Calculated properties

When InNbO3 in R-3 is calculated with HSE06 + SOC, the thermoelectric power of the undoped crystal at 900 K is 451 μV/K. When SrBiS2F in P4/nmm, tetragonal is calculated with r2SCAN + SOC (remark: The undoped crystal's own electrons and holes change the coefficient by 10 μV/K or more up to 10¹⁸ per cm³ at 600 K and up to 10¹⁹ at 900 K, and the second set's often at heavier doping and lower temperature too. Those values, of which some even have their sign reversed, hang on the gap, and on giving electrons and holes the same relaxation time. r2SCAN usually makes a gap too narrow. HSE06 gives these bands a gap of 0.70 eV), the thermoelectric power of the undoped crystal at 300 K is -217 μV/K, the thermoelectric power of the undoped crystal at 600 K is -140 μV/K and the thermoelectric power of the undoped crystal at 900 K is -120 μV/K.